First-principles data

initially clean Mo(100) surface with F at a coverage of 20.2 × 10¹⁴ cm⁻², recoil ejection of F from the surface, outermost F atom with 1 F-Mo bond to the surface, recoil along the outward surface normal, 0.79 nm² cell, 0 K / r2SCAN molecular dynamics (remark: not checked against measurements) / outward E_kin of F after escape (estimate for 6.081 eV recoil) 0.31 eV / outward E_kin of F after escape (estimate for 8.01 eV recoil) 2.44 eV
hydroxylated monoclinic HfO2(001), with 7.6 bridging OH per nm², then modified (OH replaced by F: 0.9 per nm²), recoil ejection of F from the surface, outward normal impulse on the fluorine atom, bound to the surface via 2 hafnium neighbors and recessed 0.60 Å from the highest atom, 1.06 nm² simulation cell at 0 K / r2SCAN molecular dynamics (remark: not checked against measurements; the fragment may still share charge with the slab where its flight was stopped) / outward E_kin of F after escape (estimate for 9.518 eV recoil) 0.52 eV